amorphous (SnO<sub>2</sub>)<sub>0.558</sub>(In<sub>2</sub>O<sub>3</sub>)<sub>0.169</sub>(Al<sub>2</sub>O<sub>3</sub>)<sub>0.13</sub>(ZnO)<sub>0.143</sub> / r2SCAN meta-GGA (remark: a learned potential made the glass) / low-frequency dielectric constant 13.8
amorphous Ge<sub>27</sub>Se<sub>66</sub>S<sub>7</sub> / r2SCAN+rVV10 (remark: a learned potential made the glass) / mass density (ρ) 4.055 g/cc / Young's modulus of elasticity 14.3 GPa / average coordination number 2.55 / average bond length 2.360 angstrom / formation energy per atom -0.172 eV/atom
amorphous Si<sub>0.8</sub>Al<sub>0.15</sub>Ti<sub>0.05</sub>O<sub>1.15</sub>N<sub>0.517</sub> / r2SCAN meta-GGA (remark: a learned potential made the glass) / computed energy gap including band tails 2.82 eV
amorphous Ge<sub>22</sub>Se<sub>78</sub> / r2SCAN+rVV10 (remark: a learned potential made the glass) / mass density (ρ) 4.185 g/cc / Young's modulus of elasticity 13.1 GPa / average coordination number 2.44 / average bond length 2.375 angstrom / formation energy per atom -0.116 eV/atom
amorphous Zr64Hf36 oxynitride with 8% N / r2SCAN meta-GGA (remark: a learned potential made the glass) / low-frequency dielectric constant 22.1
amorphous W<sub>75</sub>Ti<sub>15</sub>Hf<sub>10</sub> / r2SCAN meta-GGA (remark: a learned potential made the glass) / mass density (ρ) 15.90 g/cc / average coordination number 12.8 / average bond length 2.919 angstrom / formation energy per atom 0.287 eV/atom
amorphous Ga<sub>30</sub>Ge<sub>25</sub>Te<sub>12</sub>Se<sub>33</sub> / r2SCAN+rVV10 (remark: a learned potential made the glass) / mass density (ρ) 5.066 g/cc / Young's modulus of elasticity 45.2 GPa / average coordination number 3.38 / average bond length 2.512 angstrom / formation energy per atom -0.291 eV/atom
amorphous (Y<sub>2</sub>O<sub>3</sub>)<sub>0.465</sub>(SrO)<sub>0.425</sub>(La<sub>2</sub>O<sub>3</sub>)<sub>0.11</sub> / r2SCAN with HSE06's shift (remark: a learned potential made the glass) / computed optical gap E<sub>opt</sub> from Tauc extrapolation 4.75 eV / optical constant n at 633 nm 1.947
amorphous Ta52Mo38Ni10 / r2SCAN meta-GGA (remark: a learned potential made the glass) / mass density (ρ) 13.49 g/cc / average coordination number 12.7 / average bond length 2.911 angstrom / formation energy per atom 0.135 eV/atom
amorphous (HfO<sub>2</sub>)<sub>0.7</sub>(SrO)<sub>0.19</sub>(ZrO<sub>2</sub>)<sub>0.11</sub> / r2SCAN meta-GGA (remark: a learned potential made the glass) / low-frequency dielectric constant 17.2
amorphous Si<sub>0.68</sub>Ca<sub>0.32</sub>O<sub>1.264</sub>N<sub>0.277</sub> / r2SCAN+rVV10 (remark: a learned potential made the glass) / mass density (ρ) 2.738 g/cc / Young's modulus of elasticity 83.3 GPa / average number of nearest neighbors per cation 4.66 / average bond length 1.981 angstrom / formation energy per atom -2.75 eV/atom
amorphous Si<sub>0.7</sub>B<sub>0.23</sub>Ba<sub>0.07</sub>O<sub>0.479</sub>N<sub>0.89</sub> / r2SCAN meta-GGA (remark: a learned potential made the glass) / low-frequency dielectric constant 6.89
amorphous Si<sub>0.93</sub>Al<sub>0.07</sub>O<sub>0.587</sub>N<sub>0.919</sub> / r2SCAN meta-GGA (remark: a learned potential made the glass) / low-frequency dielectric constant 7.43
amorphous (GeO<sub>2</sub>)<sub>0.66</sub>(SiO<sub>2</sub>)<sub>0.216</sub>(TiO<sub>2</sub>)<sub>0.093</sub>(Bi<sub>2</sub>O<sub>3</sub>)<sub>0.031</sub> / r2SCAN meta-GGA (remark: a learned potential made the glass) / low-frequency dielectric constant 5.95
amorphous (Ta<sub>2</sub>O<sub>5</sub>)<sub>0.496</sub>(Y<sub>2</sub>O<sub>3</sub>)<sub>0.185</sub>(SiO<sub>2</sub>)<sub>0.319</sub> / r2SCAN+rVV10 (remark: a learned potential made the glass) / mass density (ρ) 6.095 g/cc / Young's modulus of elasticity 77.7 GPa / average number of nearest neighbors per cation 5.42 / average bond length 2.001 angstrom / formation energy per atom -3.18 eV/atom
amorphous (SiO<sub>2</sub>)<sub>0.833</sub>(GeO<sub>2</sub>)<sub>0.125</sub>(P<sub>2</sub>O<sub>5</sub>)<sub>0.042</sub> / r2SCAN meta-GGA (remark: a learned potential made the glass) / low-frequency dielectric constant 4.05